Compound, Space group, Case, Method, Result
monoclinic Ho3RuC4, "C2/m, No. 12", spin-orbit: if heavy, r²SCAN, "r2SCAN resistivity of a square wire of width 8 nm at 300 K, including any spin-orbit correction 63.4 μΩ·cm"
luzonite-type In0.25Ga0.75P, -, -, r2SCAN+rVV10, net magnetic moment μ 0.00 μB per atom
wurtzite-stannite Cu2MgSiSe4, -, -, "r2SCAN, an upper bound", potential well depth ΔE of the polar state 227.3 meV atom⁻¹
hexagonal CaPtP, "P6_3/mmc, No. 194", -, "Meep, on r2SCAN+rVV10", WGP extinction ratio at 193 nm 24.2 dB; WGP transmittance at 193 nm 28 %
monoclinic ordered In0.125Al0.875N, "Cm, No. 8", -, r²SCAN, "maximum thickness-extensional electromechanical coupling k_t² 5.6 %; highest longitudinal piezoelectric charge constant 4.91 pC/N; e33,max 1.35 C/m²; max. clamped-film piezoelectric constant e31,f 0.96 C/m²; maximum longitudinal piezoelectric voltage coefficient 52.9 mV m/N; (e31,f²/ε)_max 10.4 GPa"
monoclinic Ag4ZnIn, "C2/m, No. 12", -, r²SCAN, D_calc 9.64 g/cc; ΔE vs. competing phases 31 meV atom⁻¹; DOS at the Fermi level 0.22 per eV per atom
orthorhombic Sr2Au5Zn5, "Cmmm, No. 65", (101)-oriented surface, r²SCAN, γ_surf 0.81 J m⁻²
BiIn2S4, Imma, -, r2SCAN+rVV10, net magnetic moment μ 0.00 μB per atom